DFT results

According to optB88-vdW//rev-vdW-DF2, CH3CH2O(ad) on a Mo(110) slab preloaded with 2.3 acac ligands per nm² (1.75 nm² cell, acac: acetylacetonate) (remark: the same calculation in rev-vdW-DF2 missed its lab check on clean surfaces; the layer has a lower arrangement that the search missed; the clean surface's cell may differ in width) has a ΔE_ads relative to the clean surface (positive = weaker adsorption) of 0.13 eV.

At the RPBE//rev-vdW-DF2 level, CH3CH2O adsorbed on Ir(111) precovered with 1.9 hfac per nm² (1.61 nm² cell, hfac: hexafluoroacetylacetonate) (remark: the same calculation in rev-vdW-DF2 missed its lab check on clean surfaces; the clean surface's cell may differ in width) shows a ΔE_ads relative to the clean surface (positive = weaker adsorption) of 0.36 eV.

According to rev-vdW-DF2, SiH3SiH2SiH2 on Si-terminated Mo3Si(110) with 8.9 preadsorbed Si atoms per nm² (surface cell area 1.35 nm²) (remark: this method missed its lab check on clean surfaces; an adsorbate has partly split) has a ΔE_ads relative to the clean surface (positive = weaker adsorption) of 1.02 eV.

At the rev-vdW-DF2 level, CH3 adsorbed on Ru(0001) precovered with 3.1 Me-amd per nm² (1.59 nm² cell, Me-amd: N,N'-dimethylacetamidinate) (remark: this method missed its lab check on clean surfaces; the clean surface's cell may differ in width) shows a ΔE_ads relative to the clean surface (positive = weaker adsorption) of 0.59 eV.

At the RPBE//rev-vdW-DF2 level, adsorbed RhH(PF3)4 on Rh(111) with preadsorbed NH at 5.7 per nm² (surface cell area 1.57 nm²) (remark: the same calculation in rev-vdW-DF2 missed its lab check on clean surfaces; an adsorbed state may be short-lived; it binds differently on the clean surface) shows a ΔE_ads relative to the clean surface (positive = weaker adsorption) of 0.54 eV.